{"compound": "wurtzite GaN", "space_group": "P63mc", "system": "Ca on Ga's site next to P on N's site, charge 0, spin 1/2, about C3v symmetry, nucleus: Ga with 3 N at 1.91 to 1.95 Å and 1 P at 2.23 Å, 2.23 Å from the atom with the most spin, mean of 3 alike", "method": "r²SCAN on HSE06 geometries", "remark": "the isotropic part lacks core polarization; in a test radical the isotropic part was over 25% off the all-electron value", "isotropic hf interaction constant a of ⁶⁹Ga [MHz]": -52.4, "axial hyperfine coupling constant b of ⁶⁹Ga (with A∥ = a + 2b) [MHz]": 1.09}